Computed values

CuHgO₂ (010) (C2/m) (6.0 Å thick) was studied in PBEsol+DMFT, where its largest long-lived d-shell local moment in the paramagnetic state equals 0.006 Bohr magnetons and its maximum equal-time d-shell moment equals 0.866 Bohr magnetons. Co₈SnTa₃ (R3m) was studied in GGA-PBEsol, where its formation enthalpy equals -0.20 eV per atom. Within r2SCAN meta-GGA, Ta4C5 (I4/m) is found to have a density of electronic states g(E) within roughly 0.4 eV on either side of the Fermi level of 0.324 states/eV per atom. Neutral antisite ruthenium on the iridium sublattice (Ru_Ir) in Ir₂MoRu₄W (Amm2) (32-atom supercell) was studied in GGA-PBEsol, where its density of electronic states g(E) within roughly 0.4 eV on either side of the Fermi level equals 0.744 states/eV per atom. Na₂NbO₆Ta (R3) was studied in HSE06 hybrid DFT (remark: doubtful: it includes the strain energy of another functional's geometry), where its NaTaO₃–NaNbO₃ mixing energy (R3c endmembers as reference) equals -0.833 meV/atom. Zn substituting for Ga in Na3GaF6 (R-3) (1 in 4) was studied in GGA-PBEsol, where its total spin magnetic moment of the cell equals 1 Bohr magnetons and its largest local magnetic moment (spin contribution) equals 0.265 Bohr magnetons. A technetium atom occupying a manganese lattice site (Tc_Mn) in MnO₄Rb (Pnma) (on 1 of 4 sublattice sites) was studied in DSH, where its calculated largest spacing between adjacent energy levels near the Fermi level equals 6.271 eV and its calculated gap between the highest occupied and lowest unoccupied levels equals 6.271 eV. A (100) film of Fe3Ir8 (about 8 Å thick ({510} on the underlying cubic axes), with Rh for the outermost Ir) was studied in r2SCAN meta-GGA, where its magnetization M equals 1.00 μ_B/atom. Within r2SCAN meta-GGA, Ir₄VW₃ (Imm2) is found to have an average distance between W and its 11 nearest neighbours of 2.722 angstrom. Within GGA-PBEsol, hcp Hf (remark: doubtful) is found to have an avg. Fermi velocity vF of 3.521 10⁵ m/s. A tellurium atom occupying a selenium lattice site (Te_Se) (site 2 of 5) in KSe₄Sn₂ (P1) (on 1 of 16 sublattice sites) was studied in HSE06 hybrid DFT, where its calculated largest spacing between adjacent energy levels near the Fermi level equals 1.939 eV and its calculated gap between the highest occupied and lowest unoccupied levels equals 1.939 eV. Within HSE06 hybrid DFT, a neutral Ge-on-Ni antisite in Hf2TiNi4Ge4 (Immm) (33-atom cell, from the pure elements) (remark: doubtful: it includes the strain energy of another functional's geometry) is found to have a formation enthalpy of 2.29 eV.